rhombohedral ordered InP0.5As0.5 (R3m) (-1.2% (0001) biaxial strain) was studied in DFT-PBE, where its energy relative to the unstrained cell equals 2.973 meV/atom and its mean in-plane stress, positive in tension equals -1.444 GPa.

Within DFT-PBE, orthorhombic CuH2AsO4 (Pna21) (under uniaxial strain of -1.5% in the [010] direction) is found to have an energy relative to the unstrained cell of 0.186 meV/atom and a uniaxial stress, positive in tension of -0.335 GPa.

Within DFT-PBEsol, hexagonal Mg2LaTe3F (P-6m2) (+1.6% (0001) biaxial strain) is found to have an energy relative to the unstrained cell of 4.951 meV/atom and a mean in-plane stress, positive in tension of 2.011 GPa.

cubic SrF2 (+2.4% (110) biaxial strain) was studied in DFT-PBEsol, where its energy relative to the unstrained cell equals 6.094 meV/atom and its mean in-plane stress, positive in tension equals 2.793 GPa.